Calculated properties

Within r2SCAN meta-GGA, F_O in amorphous In-Ga-Zn-O (In:Ga:Zn = 1:1:2) (O site coordinated by two Zn (1.98, 2.13 Å) and two In (2.11, 2.21 Å) in the pristine host) (remark: a learned potential made the glass; not checked against measurements; one site in one model) is found to have a Fermi level, counted upwards from the conduction band minimum, at which the ion takes two electrons and parts into a neutral O vacancy and a distant ion (charge +1) of 0.83 eV.